HSE06 on r2SCAN+rVV10 geometries gives polar orthorhombic (Pca21) HfO2 with Gd on 12.5% of the cation sites and F on 6.25% of the anion sites (stress-free, one quasi-random Hf28Gd4O60F4 cell, uniform polarization reversal with the polar and spacer layers swapping roles) (remark: another path to the same state is lower; 4f levels left out) a theoretical VBM–CBM gap (at the transition state) of 6.46 eV. DD-r2SCAN predicts that a nearest-neighbor $\mathrm{F_{O}}$–$\mathrm{Al_{Si}}$ pair in sinoite (disilicon dinitride oxide) (global-minimum configuration found for each charge state) (remark: not checked against measurements) has a P$_{min}$ (q = 0), lowest principal value of the elastic dipole tensor P$_{ij}$ (P > 0 for expansion) of 2.9 eV, a P$_{2}$ (q = 0), elastic dipole tensor eigenvalue with P$_{1}$ ≤ P$_{2}$ ≤ P$_{3}$ (positive for expansion) of 6.5 eV and a largest principal value of the elastic dipole tensor in charge state 0 (positive for lattice expansion) of 7.5 eV. rev-vdW-DF2 gives an ordered monolayer of the phosphonic acid C18H39O3P (R-PO(OH)2 → RPO3H* + ½ H2, R = octadecyl) on adsorbate-free Co(0001) surface (molecules packed at 3.81 per nm², 1 to a cell) (remark: not checked against measurements) a SAM formation energy per molecule vs the unfunctionalized surface and gas-phase precursor (negative if exothermic) of -3.04 eV, an energy change per unit area on reaction of the gas with the uncoated surface (negative if energy is released) of -11.6 eV/nm² and a substrate work function before coating of 5.23 eV. r2SCAN meta-GGA predicts that a nearest-neighbor $\mathrm{V_{Ge}}$–$\mathrm{Ga_{Ge}}$ pair in diamond-cubic germanium (Fd-3m, #227) (using measured cell parameters, net charge -3) has a Bader charge of one Ge atom 2.6 Å from the defect center of 0.03 e, a Ge Bader charge averaged over 2 atoms located 2.7 Å from the center of the defect of 0.04 e, a Ge Bader charge averaged over 3 atoms located 3.0 Å from the center of the defect of -0.12 e, a Ge Bader charge averaged over 3 atoms located 4.1 Å from the center of the defect of -0.03 e, a Ge Bader charge averaged over 2 atoms located 4.2 Å from the center of the defect of -0.04 e and a Ge Bader charge averaged over 3 atoms located 4.9 Å from the center of the defect of -0.02 e. r2SCAN meta-GGA gives (Ga, Lu)-codoped w-AlN with Ga on 4.17% and Lu on 4.17% of cation sites (zero stress, one Al$_{44}$Ga$_{2}$Lu$_{2}$N$_{48}$ SQS supercell, best unconstrained minimum-energy path found for switching 48 f.u.) (remark: not checked against measurements) a polarisation switching barrier of 84.6 meV per formula unit. r2SCAN+rVV10 predicts that a single Mn adatom on bare WC(0001), ending in W (unreacted with the surface) (remark: this method missed its lab check) has an E$_{b}$ = E$_{slab}$ + E$_{atom}$ − E$_{slab}$+atom of 3.06 eV. harmonic transition-state theory on r2SCAN+rVV10//rev-vdW-DF2 gives the reaction SiHCl3* → SiCl3* + H* on Ni/Si-terminated NiSi(111) precovered with 1.3 iPr-amd per nm² (1.54 nm² cell, iPr-amd: N,N'-diisopropylacetamidinate) (remark: the same calculation in rev-vdW-DF2 missed its lab check on clean surfaces' barriers; the layer rearranges into a higher form than its reference, and a lower one may exist; may be too fast, as any rise to the separated fragments isn't counted) a log10 of the forward rate coefficient in s⁻¹ at 200 °C of 7.2, a log10 of the forward rate coefficient in s⁻¹ at 300 °C of 8.0, a log10 of the forward rate coefficient in s⁻¹ at 400 °C of 8.6 and a log10 of the reactive uptake coefficient at 300 °C, excluding site blocking by the layer of -3.9. r2SCAN meta-GGA gives an O atom (bonded to 3 Ga and 1 Zn at 1.94 to 2.11 Å) in a-InGaZnO (In:Ga:Zn = 2:3:1) (undefected host, quenched structure no. 5) (remark: such values missed their lab check; a learned potential made the glass) a ¹⁷O NMR quadrupolar coupling parameter C_Q of 1.64 MHz and a quadrupole asymmetry parameter η of 0.47. LAK on r2SCAN geometries gives an O atom (bonded to 2 In and 1 Zn; 3.46 Å from the defect) at an O vacancy with one H 2.1 Å away (charge -1; as H on metal; the missing O was bonded to 2 In and 1 Ga; the metals nearest to the vacant site are Ga at 1.5 Å, In at 1.7 Å, In at 2.3 Å, Ga at 3.8 Å and In at 3.9 Å) in a-InGaZnO (In:Ga:Zn = 2:1:1) (remark: such values missed their lab check; a learned potential made the glass; metals trap two of the electrons, and in HSE06 such forms are almost never as stable as charge +1; the sign means little, as η is near 1) a ¹⁷O NMR quadrupolar coupling parameter C_Q of -3.60 MHz. rev-vdW-DF2 on r2SCAN+rVV10 geometries predicts that one NO molecule in amorphous organosilicate dielectric (SiCOH) containing one -CH3 group per silicon atom (simulated as Si$_{22}$C$_{22}$O$_{33}$H$_{66}$) (energetically preferred site in one glass model, centered 2.36 Å from the nearest atom of the unperturbed network, closest approach O–H at 2.67 Å) (remark: not checked against measurements; the glass is a bond-switching model; the search can miss sites where the gas takes an electron or reacts) has an E$_{sol}$ (vs. free gas, < 0 if bound) of -0.26 eV. rev-vdW-DF2//r2SCAN+rVV10 gives the reaction Zn(dmae)* + F* + Hdmae(g) → Zn(dmae)2* + HF(g) (dmae = 2-dimethylaminoethoxide) at a top Zn atom (originally bonded to 5 F) on (110) ZnF$_{2}$ surface (1.65 nm² supercell) (remark: not checked against measurements; a state may be metastable) an energy of reaction for ligand uptake of -0.51 eV. PBEsol on HSE06 geometries gives Zn on Si's site next to interstitial Co in diamond cubic Si (Fd-3m) (charge 0, spin 1/2, about Cs symmetry, nucleus: Si with 4 Si at 2.33 to 2.39 Å and 1 Co at 2.46 Å, 2.46 Å from the atom with the most spin) (remark: the ground state is unsure; may be spin-contaminated; the isotropic part lacks core polarization) an isotropic hyperfine constant a(²⁹Si) of -5.05 MHz and an anisotropic HF interaction constant b for ²⁹Si (defined by A∥ = a + 2b) of 2.13 MHz.